| compound | space group | case | method | remark | result |
|---|---|---|---|---|---|
| cubic rhodium aluminide | Pm-3m, #221 | Zn diffusing by the vacancy mechanism, occupying the Rh lattice site, associated with a missing Rh atom | RPBE on r2SCAN geometries | not checked against measurements; an upper bound; activation energies built on it missed their lab check | migration barrier in all three dimensions 3.16 eV; energy of the highest solute–vacancy exchange transition state above the lowest-energy solute–vacancy pair 1.09 eV |
| elementary step AlH(CH3)2* → AlH(CH3)* + CH3* on θ-CuAl2(001) (Al termination) precovered with 2.2 hexafluoroacetylacetonate (hfac) per nm² | - | 1.83 nm² cell, hfac: hexafluoroacetylacetonate | rev-vdW-DF2 | this method missed its lab check on clean surfaces' barriers; the layer rearranges into a lower form than its reference; counts from the reactant's rearranged layer; the search may have missed a lower arrangement of the layer | activation barrier relative to the adsorbed reactant 0.28 eV |
| cubic iridium | Fm-3m, #225 | cleavage through a sheet of Se on Ir sites in the (111) plane, 1 Se per 4 primitive in-plane unit cells (planar density 3.91 × 10¹⁴ cm⁻²), electrically neutral cell, cleaved between layers initially 2.22 Å apart, Se on the relaxed fracture surface | r2SCAN | - | Se Bader charge -0.09 e; closest Se-Ir contact 2.357 Å; height h_Se above the highest host surface atom 1.34 Å |
| an N dangling bond (backed by three Ga) with added Cl near the interface of Si3N4 on the polar faces of Al0.25Ga0.75N | - | 1.0 Å into the Al0.25Ga0.75N from interface 2, the N face, (000-1), of Al0.25Ga0.75N against Si3N4 | TASK | one site in one model; a metastable level in HSE06; a lower structure may be missing; the passivant doesn't stay bonded at the defect; the defect moves or rebonds away from this site; the same calculation in HSE06 missed its lab check | thermodynamic charge transition level ε(-1/-2) referenced to the Al0.25Ga0.75N valence band maximum 1.14 eV |
| aqueous-phase reaction of H3PO4, aided by H3O⁺, with the silicon nitride model compound Si(NHSiH3)2(NH2)-NHSiH3 to break the Si–N bond | - | 1 M pre-complexed etchant, +3 explicit H2O, associative route | ωB97M-V/SMD//B3LYP-D4 | this method missed its lab check; ωB97M-V's Si-N barriers are far below those from measured etch rates | gas-phase ΔEel part of the activation Gibbs energy at 25 °C 53.0 kJ/mol; solvation contribution to the Gibbs free energy of activation (implicit solvent, 25 °C) -40.0 kJ/mol; zero-point vibrational energy (ZPVE) contribution to the Gibbs energy of activation at 25 °C 12.5 kJ/mol; thermal correction to ΔH‡ at 25 °C (ZPE not included) -8.9 kJ/mol; −TΔS‡ at 25 °C 23.0 kJ/mol |
| aqueous cleavage of the Ga-O bond of Ga(OH)2(H2O)-OZn(OH)(H2O)2 (a cluster model of an oxide of In, Ga, Zn or Sn, such as IGZO or ITO) by HF2⁻ | - | 3 additional explicit water molecules, 1 M etchant, pathway in which the metal first binds the incoming group | ωB97M-V/SMD//B3LYP-D4 | this method missed its lab check; includes the metal's uptake of water; the metal may hold too few waters; forms with a further bridge, which can be much lower, were left out | ΔGPC relative to isolated reactants (T = 25 °C) -12.7 kJ/mol |
| hexagonal MoSi2(10-11), Si-terminated, with one Si at 2.7 Å depth replaced by I | - | - | r2SCAN+rVV10 on rescaled rev-vdW-DF2 geometries | the same calculation in rev-vdW-DF2 missed its lab check on pure metals; metastable, as a structure with a displaced host atom lies over 1 eV lower | ΔE for host + HI(g) → host with I replacing one Si + ½ H2(g) + Si(s) 4.17 eV; segregation energy ΔE_seg referenced to a like site 4.5 Å beneath the surface (negative values favour this site) -0.59 eV |
| monoclinic zirconia | - | Sc–Ge defect pair (Sc(Zr)–Ge(Zr)), charge 0, spin 1/2, about C1 symmetry, nucleus: O with 1 Ge at 1.86 Å and 1 Zr at 2.17 Å, with the most spin | r2SCAN on HSE06 geometries | a lower, rearranged state exists; in a test radical the isotropic part was over 25% off the all-electron value | a_iso(¹⁷O) -81.7 MHz; ¹⁷O anisotropic hfi parameter (A∥ − a)/2 -84.7 MHz |